{"formula": "K2Na2SeTe", "sg": "P4mm", "xc": "PBEsol", "bulk modulus B [GPa]": 20}
{"formula": "Mo3Rh2Ni", "sg": "P-6m2", "xc": "PBEsol", "bulk modulus B [GPa]": 276}
{"formula": "Nb3TiC2Sn2", "sg": "P3m1, trigonal", "xc": "PBEsol", "bulk modulus B [GPa]": 156}
{"formula": "CaAlSi", "sg": "P4/nmm, tetragonal", "xc": "PET-OMat-S (machine-learned potential)", "bulk modulus B [GPa]": 47}
{"formula": "Mg3Zn3S2Se4", "sg": "Cm, monoclinic", "xc": "PBEsol", "bulk modulus B [GPa]": 59}
{"formula": "Ti2Au", "sg": "I4/mmm, tetragonal", "xc": "PET-OMat-S (machine-learned potential)", "bulk modulus B [GPa]": 128}
{"formula": "Ir7Ga", "sg": "Fm-3m, cubic", "xc": "PBEsol", "bulk modulus B [GPa]": 349}
{"formula": "InGa4Sb2P3", "sg": "Cm", "xc": "PET-MAD-S 1.6+D3(BJ) (machine-learned potential)", "bulk modulus B [GPa]": 64}
{"formula": "GaSbO4", "sg": "C2/m", "xc": "SevenNet-l3i5 (machine-learned potential)", "bulk modulus B [GPa]": 148}
{"formula": "Cu2ZrAs2", "sg": "P-3m1, trigonal", "xc": "HSE06", "bulk modulus B [GPa]": 113}
{"formula": "ScHf2N2", "sg": "Immm, orthorhombic", "xc": "MACE-MPA-0 (machine-learned potential)", "bulk modulus B [GPa]": 169}
{"formula": "FeCoSn2Si2", "sg": "C2, monoclinic", "xc": "PBEsol", "bulk modulus B [GPa]": 150}